First-principles data

Calculations on NaAuS (Ccce, #68) with DFT (r2SCAN) yield an electrons per atom (filled shells, Au 5d) of 9.6, a band centre from the valence band top (filled shells, Au 5d) of -2.90 eV, an electrons per atom (filled shells, S 3p) of 5.0 and a band centre from the valence band top (filled shells, S 3p) of -2.47 eV.

With r2SCAN+rVV10, we obtain for K2SiS3 (P-1) an electrons per atom (filled shells, K 3p) of 6.0, a band centre from the valence band top (filled shells, K 3p) of -12.71 eV, an electrons per atom (filled shells, Si 3p) of 2.2, an electrons per atom (filled shells, S 3p) of 4.9 and a band centre from the valence band top (filled shells, S 3p) of -1.68 eV.

With DFT (r2SCAN), we obtain for YMg$_{14}$Sn (Amm2, #38) an electrons per atom (filled shells, Y 4d) of 3.0, a band centre from the Fermi level (filled shells, Y 4d) of -1.48 eV, an electrons per atom (filled shells, Sn 5s) of 1.7, a band centre from the Fermi level (filled shells, Sn 5s) of -7.59 eV, an electrons per atom (filled shells, Sn 5p) of 3.9 and a band centre from the Fermi level (filled shells, Sn 5p) of -2.76 eV.

Calculations on LaY2AcSe4 (P2/m) with r2SCAN+rVV10 yield an electrons per atom (filled shells, La 5d) of 2.2, an electrons per atom (filled shells, La 4f) of 0.2, a band centre from the Fermi level (filled shells, La 4f) of -2.11 eV, an electrons per atom (filled shells, Y 4d) of 2.1, an electrons per atom (filled shells, Ac 6d) of 2.3 and an electrons per atom (filled shells, Ac 5f) of 0.4.

Calculations on AgPd$_2$(PO$_4$)$_2$ (Fddd, #70) with DFT (r2SCAN) yield an electrons per atom (filled shells, Ag 4d) of 9.6, a band centre from the Fermi level (filled shells, Ag 4d) of -2.20 eV, an electrons per atom (filled shells, Pd 4d) of 8.4, a band centre from the Fermi level (filled shells, Pd 4d) of -2.15 eV, an electrons per atom (filled shells, P 3p) of 1.1 and a band centre from the Fermi level (filled shells, P 3p) of -6.41 eV.

With r2SCAN+U+rVV10, we obtain for Cr$_3$SeI$_4$Cl$_3$ (P3m1, #156) an electrons per atom (filled shells, Cl 3p) of 5.4 and a band centre from the valence band top (filled shells, Cl 3p) of -3.48 eV.

With r2SCAN+rVV10, we obtain for Ta9NbSeS3 (P4mm) an electrons per atom (filled shells, Ta 5d) of 4.0, a band centre from the Fermi level (filled shells, Ta 5d) of -2.32 eV, an electrons per atom (filled shells, Nb 4d) of 4.3, a band centre from the Fermi level (filled shells, Nb 4d) of -3.05 eV, an electrons per atom (filled shells, Se 4p) of 4.3 and a band centre from the Fermi level (filled shells, Se 4p) of -5.10 eV.

Calculations on monoclinic K₃La₂PrS₆ (C2/m, no. 12) with r2SCAN+rVV10 yield an electrons per atom (filled shells, K 3p) of 6.0, a band centre from the valence band top (filled shells, K 3p) of -12.41 eV, an electrons per atom (filled shells, La 5d) of 1.7, an electrons per atom (filled shells, La 4f) of 0.2, a band centre from the valence band top (filled shells, La 4f) of -0.58 eV and an electrons per atom (filled shells, Pr 5d) of 1.8.

Calculations on LaAgAl4 (C2/m) with DFT (r2SCAN) yield an electrons per atom (filled shells, La 5d) of 2.3, a band centre from the Fermi level (filled shells, La 5d) of -2.27 eV, an electrons per atom (filled shells, La 4f) of 0.2, a band centre from the Fermi level (filled shells, La 4f) of -1.52 eV, an electrons per atom (filled shells, Ag 4d) of 9.7 and a band centre from the Fermi level (filled shells, Ag 4d) of -6.18 eV.

Calculations on Zr3PdC (Cmcm) with DFT (r2SCAN) yield an electrons per atom (filled shells, Zr 4d) of 2.9, a band centre from the Fermi level (filled shells, Zr 4d) of -2.05 eV, an electrons per atom (filled shells, Pd 4d) of 9.2, a band centre from the Fermi level (filled shells, Pd 4d) of -3.72 eV, an electrons per atom (filled shells, C 2p) of 3.3 and a band centre from the Fermi level (filled shells, C 2p) of -3.00 eV.

With r2SCAN+rVV10, we obtain for Ba2SrInO (P4/mmm) an electrons per atom (filled shells, O 2p) of 5.4 and a band centre from the Fermi level (filled shells, O 2p) of -3.77 eV.

With DFT (r2SCAN), we obtain for K$_2$B$_{12}$F$_{12}$·4H$_2$O (P$\bar{1}$, #2) an electrons per atom (filled shells, K 3p) of 6.0, a band centre from the valence band top (filled shells, K 3p) of -11.46 eV, an electrons per atom (filled shells, H 1s) of 0.3, a band centre from the valence band top (filled shells, H 1s) of -7.02 eV, an electrons per atom (filled shells, B 2p) of 1.8 and a band centre from the valence band top (filled shells, B 2p) of -4.77 eV.